Computed values

tetragonal Ru$_{3}$MnV$_{4}$ (P4/mmm, #123) / r²SCAN / mean Bader charge (V): 0.99 e / mean Bader charge (Mn): -0.50 e / mean Bader charge (Ru): -1.15 e
triclinic C$_{8}$H$_{11}$Br$_{3}$Ti (P$\bar{1}$, #2) / r2SCAN+rVV10 / mean Bader charge (Ti): 1.83 e / mean Bader charge (C): -0.10 e / mean Bader charge (H): 0.05 e / mean Bader charge (Br): -0.54 e
orthorhombic Sn$_{3}$PdY (Cmmm, #65) / r²SCAN / mean Bader charge (Y): 1.68 e / mean Bader charge (Pd): -1.09 e / mean Bader charge (Sn): -0.20 e
AgTaO3 (Pnma) / r²SCAN / mean Bader charge (Ag): 0.72 e / mean Bader charge (Ta): 3.06 e / mean Bader charge (O): -1.26 e
BaLaCuRuO6 (I-4) / r2SCAN+U / mean Bader charge (Ba): 1.58 e / mean Bader charge (La): 2.18 e / mean Bader charge (Cu): 1.24 e / mean Bader charge (Ru): 2.06 e / mean Bader charge (O): -1.18 e
trigonal Rb$_{3}$As$_{2}$Br$_{9}$ (P$\bar{3}$m1, #164) / r2SCAN+rVV10 / mean Bader charge (Rb): 0.87 e / mean Bader charge (As): 1.04 e / mean Bader charge (Br): -0.52 e
cubic CoTi$_{2}$ (Fd$\bar{3}$m, #227) / r²SCAN / mean Bader charge (Ti): 0.97 e / mean Bader charge (Co): -1.95 e
orthorhombic C$_{6}$H$_{8}$BKN$_{4}$ (Cmc2$_{1}$, #36) / r2SCAN+rVV10 / mean Bader charge (K): 0.86 e / mean Bader charge (B): 2.08 e / mean Bader charge (C): 0.26 e / mean Bader charge (N): -0.93 e / mean Bader charge (H): -0.10 e
triclinic RbH$_{3}$S$_{2}$ (P$\bar{1}$, #2) / r2SCAN+rVV10 / mean Bader charge (Rb): 0.84 e / mean Bader charge (H): 0.04 e / mean Bader charge (S): -0.48 e
tetragonal ZnCo$_{4}$Zr$_{5}$ (P4/mmm, #123) / r²SCAN / mean Bader charge (Zr): 1.30 e / mean Bader charge (Co): -1.35 e / mean Bader charge (Zn): -1.09 e
tetragonal NiMg$_{3}$La$_{4}$ (P4/mmm, #123) / r²SCAN / mean Bader charge (La): 0.77 e / mean Bader charge (Mg): -0.52 e / mean Bader charge (Ni): -1.52 e
huntite-type terbium aluminum borate / r²SCAN / mean Bader charge (Tb): 2.28 e / mean Bader charge (Al): 2.61 e / mean Bader charge (B): 2.43 e / mean Bader charge (O): -1.65 e
monoclinic Bi$_{2}$YNa$_{3}$Se$_{6}$ (C2/m, #12) / r2SCAN+rVV10 / mean Bader charge (Na): 0.86 e / mean Bader charge (Y): 1.97 e / mean Bader charge (Bi): 1.20 e / mean Bader charge (Se): -1.16 e
cubic Co$_{21}$Ge$_{2}$B$_{6}$ (Fm$\bar{3}$m, #225) / r²SCAN / mean Bader charge (Co): 0.10 e / mean Bader charge (Ge): 0.28 e / mean Bader charge (B): -0.45 e
Na2ScMoO4 (P2/m) / r2SCAN+U / mean Bader charge (Na): 0.87 e / mean Bader charge (Sc): 2.05 e / mean Bader charge (Mo): 1.86 e / mean Bader charge (O): -1.41 e
tetragonal PdTi$_{2}$Zr (P4/mmm, #123) / r²SCAN / mean Bader charge (Zr): 0.09 e / mean Bader charge (Ti): 0.74 e / mean Bader charge (Pd): -1.58 e
orthorhombic VIn$_{2}$Br$_{4}$ (Pbam, #55) / r2SCAN+U+rVV10 / mean Bader charge (In): 0.71 e / mean Bader charge (V): 1.35 e / mean Bader charge (Br): -0.69 e
orthorhombic AlHfB$_{4}$ (Immm, #71) / r²SCAN / mean Bader charge (Hf): 1.66 e / mean Bader charge (Al): 2.13 e / mean Bader charge (B): -0.95 e
LiPd2Sn (Fm-3m) / r²SCAN / mean Bader charge (Li): 0.86 e / mean Bader charge (Pd): -0.69 e / mean Bader charge (Sn): 0.52 e
orthorhombic Hf$_{4}$SrN$_{6}$ (Cmcm, #63) / r²SCAN / mean Bader charge (Sr): 1.48 e / mean Bader charge (Hf): 2.36 e / mean Bader charge (N): -1.82 e
Y6Co2Pd (Immm) / r²SCAN / mean Bader charge (Y): 1.10 e / mean Bader charge (Co): -2.02 e / mean Bader charge (Pd): -2.57 e
NbO(PO4) (Pnma) / r²SCAN / mean Bader charge (Nb): 2.96 e / mean Bader charge (P): 3.91 e / mean Bader charge (O): -1.37 e
orthorhombic Pt$_{5}$Fe$_{2}$Mo (Pbam, #55) / r²SCAN / mean Bader charge (Mo): 1.03 e / mean Bader charge (Fe): 0.85 e / mean Bader charge (Pt): -0.55 e
PuH2Cl (R-3m) / r2SCAN+rVV10 / mean Bader charge (Pu): 1.84 e / mean Bader charge (H): -0.58 e / mean Bader charge (Cl): -0.68 e